| crystal | method | remark | result |
|---|---|---|---|
| high-temperature BaGeO<sub>3</sub>(001) grown on trigonal Te(10-10) | r2SCAN+rVV10 | - | interfacial work of separation 0.467 J m⁻²; shortest nearest-neighbor distance across the interface 2.79 angstrom; interface dipole -1.07 eV |
| Im-3 IrAs3(100) on Fm-3m NaCl(100) | r2SCAN+rVV10 with HSE06 band edges | - | ΔE<sub>v</sub> (film relative to the substrate) 2.79 eV; ΔE<sub>c</sub> (film relative to the substrate) -3.17 eV |
| P42/mnm TiO2(110) on F-43m InP(110) | r2SCAN+rVV10 with HSE06 band edges | - | ΔE<sub>v</sub> (film relative to the substrate) -1.67 eV; ΔE<sub>c</sub> (film relative to the substrate) 0.324 eV |
| tetragonal FeF<sub>2</sub>(110)/monoclinic TaON(11-1) heterojunction | r2SCAN+rVV10 with HSE06 band edges | - | ΔE<sub>v</sub> (film relative to the substrate) 1.26 eV; ΔE<sub>c</sub> (film relative to the substrate) 1.89 eV |
| cubic CoSi<sub>2</sub>(111) grown on rhombohedral Bi<sub>2</sub>GeTe<sub>4</sub>(0001) | r2SCAN+rVV10 | this method failed a lab check: work of separation | interfacial work of separation 0.543 J m⁻² |
| InAs0.9375P0.0625/In0.1875Ga0.8125As on InAs0.25P0.75(001) | HSE06+SOC | - | ΔE<sub>c</sub> (second layer relative to the first layer) 0.185 eV; ΔE<sub>v</sub> (first layer relative to the second layer) -0.0690 eV; computed energy gap of the first layer 0.381 eV; computed energy gap of the second layer 0.498 eV |
| cubic PbTe(111) grown on cubic InP(111)B, fit 2 | r2SCAN+rVV10 | - | interfacial work of separation 0.836 J m⁻²; shortest nearest-neighbor distance across the interface 2.62 angstrom; interface dipole -0.936 eV |
| film of Cr(110) on ZrSiO<sub>4</sub>(101) | r2SCAN+rVV10 | this method failed a lab check: a work of adhesion's change between two substrates | interfacial work of separation 1.47 J m⁻²; min(W<sub>sep</sub>, 2γ_metal) 1.47 J m⁻²; Young's contact angle 122 deg |
| orthorhombic LaOS(201) grown on TiO<sub>2</sub>(100) [P4<sub>2</sub>/mnm] | r2SCAN+rVV10 | - | interfacial work of separation 0.994 J m⁻²; shortest nearest-neighbor distance across the interface 1.73 angstrom; interface dipole -1.64 eV |
| hexagonal Ti<sub>2</sub>AlC(0001) grown on cubic TiC(100) | r2SCAN+rVV10 | - | interfacial work of separation 4.10 J m⁻²; shortest nearest-neighbor distance across the interface 2.21 angstrom; work function of the film minus that of the substrate 0.220 eV |
| SrHfO<sub>3</sub>/YInO<sub>3</sub> interface, pseudomorphic on YInO<sub>3</sub>(001) | a dielectric-dependent hybrid+SOC | - | ΔE<sub>v</sub> (first layer relative to the second layer) -0.656 eV; computed energy gap of the first layer 6.31 eV; computed energy gap of the second layer 4.80 eV |
| face-centered cubic Au(111) grown on cubic ZrIr<sub>3</sub>(111) | r2SCAN+rVV10 | - | interfacial work of separation 3.32 J m⁻²; shortest nearest-neighbor distance across the interface 2.84 angstrom; work function of the film minus that of the substrate 0.629 eV |